PbFe2S4 (I4/m)
functional: r²SCAN
volume per atom: 22.5 Å^3/atom

ordered Si0.5Ge0.5 (C2/m)
functional: GFN1-xTB (tight binding)
volume per atom: 23.1 Å^3/atom

RbNa5P2 (P3m1)
functional: LDA
volume per atom: 25.1 Å^3/atom

Al2NbNi (P4/mmm)
functional: PET-OMAD-S (machine-learned potential)
volume per atom: 14.3 Å^3/atom

SrP4 (P2_1/c)
functional: PBEsol
volume per atom: 24.8 Å^3/atom

SnCd2GeAs4 (I-42m)
functional: HSE06
volume per atom: 26.8 Å^3/atom

Nb2TaN3 (R32)
functional: LDA
volume per atom: 10.4 Å^3/atom

gallium tantalate (GaTaO4) (Cmmm)
functional: HISS
volume per atom: 10.7 Å^3/atom

Ag2CdI4 (I-42m)
functional: PET-OMat-S (machine-learned potential)
volume per atom: 40.5 Å^3/atom

Ta4Nb4SiGe3 (Amm2)
functional: r²SCAN
volume per atom: 17.1 Å^3/atom

CdBa2F6 (Immm)
functional: MS0
volume per atom: 17.5 Å^3/atom

Sc2Se3 (Pnma)
functional: rev-vdW-DF2
volume per atom: 21.2 Å^3/atom

TaAs (P-6m2)
functional: r²SCAN
volume per atom: 17.4 Å^3/atom

AlCsSeS (Ama2), [001] axis strained uniaxially by +0.5%
functional: r2SCAN50
volume per atom: 36.0 Å^3/atom

Y2ZnMg3Si4 (Fmmm)
functional: r²SCAN
volume per atom: 19.4 Å^3/atom

Zn4SSe2Te (Pmm2)
functional: HISS
volume per atom: 23.2 Å^3/atom